DFT results

HfAu4Zn5 (space group P4/mmm) / DFT-r2SCAN / E_form -0.2 eV atom⁻¹
Ba3Bi2O (space group Pbam) / r²SCAN+rVV10 shifted to the HSE06 gap / refractive index n along [100] at λ = 589 nm 3.36 / refractive index along the b axis at 589 nm 3.47 / index of refraction for c-polarized light (589 nm) 3.22
AlAu3Mg (space group Pmmm) / DFT-r2SCAN / maximum ρλ over the transport axes 12.4 ×10⁻¹⁶ Ω m²
Cs2O3Pu (space group Cmc2_1) / DFT-r2SCAN / energy above the convex hull 0.0 meV/atom / cohesive energy (E_coh) 4.62 eV atom⁻¹ / crystallographic density D_x 6.46 g/cc / formation energy with SOC -2.471 eV atom⁻¹
Pd9Sb2Sr (space group I4_1/amd) / DFT-r2SCAN / density of states at the Fermi level 0.42 per eV per atom
TiNi3Ge2 (space group P63/mmc) / DFT-r2SCAN / E_form -0.4 eV atom⁻¹
F2FrI (space group R-3m) / r²SCAN shifted to the HSE06 gap / long-wavelength index of refraction 1.59 / clamped-ion dielectric permittivity ε(∞) 2.52 / refractive index at 589 nm 1.61 / long-wavelength Δn 0.197 / optical anisotropy Δn (589 nm) 0.213 / reciprocal dispersive power 38
CaCl2·H2O (space group Pnma) / r²SCAN+rVV10 shifted to the HSE06 gap / E_onset (direct absorption, α = 1/μm) 7.04 eV / computed blueshift of the absorption onset from the bandgap 0.29 eV / E_onset (direct absorption, α = 10/μm) 7.51 eV / absorption coefficient at 589 nm from direct transitions 0.00 per μm / ideal solar cell efficiency for a 0.5 μm thick absorber with direct absorption only 0.0 %
SrY2PdO5 (space group P4/mbm) / r²SCAN with spin–orbit coupling / SOC-induced valence-band spin splitting 0.00 meV / spin-splitting parameter α of the valence band 0.00 eV Å / spin splitting Δ_CB 0.00 meV / conduction-band spin-splitting coefficient α 0.00 eV Å
Hg3CdTe4 (space group P-43m) / r²SCAN+rVV10 / solar absorptance at zero transmittance 66 % / fraction of daylight transmitted by a 10-nm-thick film 36 % / mean imaginary part of the interband dielectric function from 800 to 2500 nm 3.4
BaPd4In2 (space group I4/mcm) / DFT-r2SCAN / average QTAIM atomic volume of Ba 26.1 Å³ / average QTAIM atomic volume of Pd 20.2 Å³ / average QTAIM atomic volume of In 19.9 Å³
Br6NaRbTc (space group P-31c) / r²SCAN+rVV10 / conduction-band density-of-states effective mass 8.7 mₑ / effective DOS N_c (T = 300 K) 6.4e+20 per cm³ / energy offset of the next same-spin conduction band 0.00 eV / hole mass 14 mₑ / hole DOS effective mass 11 mₑ / effective density of states at the valence band edge at 300 K 8.7e+20 per cm³